First-principles data

Compound; Symmetry; Case; Method; Remark; ²⁷Al isotropic hyperfine coupling constant [MHz]; b(²⁷Al) = (A∥ − A_iso)/2 [MHz]
α-Al2O3; R-3c; vacancy of Al, charge +1, spin 1, about C1 symmetry, nucleus: Al with 6 O at 1.82 to 1.98 Å, 1.93 Å from the atom with the most spin; PBEsol on HSE06 geometries; "the state is in doubt; the isotropic part lacks core polarization"; -9.45; 0.44
AlN; -; phosphorus-on-aluminum substitution, charge +1, spin 1/2, about Cs symmetry, nucleus: Al with 4 N at 1.86 to 1.93 Å, 3.15 Å from the atom with the most spin, mean of 2 alike; PBEsol on HSE06 geometries; "this charge is never the stable one; the isotropic part lacks core polarization"; 31.4; 1.90